Simulation summary

## Hg5Mg3S8 (R3m, #160), pressurized to 1 GPa
r2SCAN results
volume: 24.4 A^3/atom

## AlBi2Ga (Pmm2, #25), biaxially strained by +3% in the (001) plane
PET-OMat-S (machine-learned potential) results
volume: 34.8 A^3/atom

## Ag2Pd2SbAs (P4mm)
PBEsol results
volume: 17.6 A^3/atom

## In5NiY (P4/mmm, #123)
PET-OMat-S (machine-learned potential) results
volume: 22.9 A^3/atom